triclinic Ag1 In1 Te3 Zr1 in P-1, #2, point defect P_Te (3-fold site), 1 in 18 by PET-OMat-S (machine-learned potential) -> substitutional energy 0.6 eV
Co3Si, (100) film, about 8 Å thick, with Rh for the outermost Co by DFT (r2SCAN) (remark: doubtful) -> work function Φ 4.8 eV
tetragonal C2 Ca1 Ru2 in I4/mmm, #139 by hybrid DFT (HSE06) -> computed E_gap 0.0 eV
HfVMo14 in Cmmm, neutral Mo vacancy (site 6 of 6), 32-atom cell by DFT (r2SCAN) -> average displacement of first-nearest-neighbor atoms away from the defect site -0.017 angstrom, maximum atomic displacement in the host lattice 0.182 angstrom
monoclinic Ag5 Pt7 in C2/m, #12, (001) surface, 20.6 Å film by r2SCAN+SOC (remark: doubtful: it includes the strain energy of another functional's geometry) -> surface energy 1.4 J/m^2
tetragonal Ag2 As1 S4 Zn1 in I-4, #82 by DFT (r2SCAN) -> ΔHf -0.3 eV/atom
chalcopyrite CuGaS2, point defect I_S, 1 in 16 by DFT (LDA) -> computed widest band gap in the vicinity of the Fermi level 0.383 eV, computed energy gap between occupied and unoccupied states 0.000 eV [measured: undoped CuGaS2 (chalcopyrite, I-42d): band gap 2.5 eV]
rhombohedral As1 Ga4 In1 P4 in R3m, #160, (11-20) surface, 5.9 Å film by PET-OMat-S+D3(BJ) (machine-learned potential) -> surface energy 0.9 J/m^2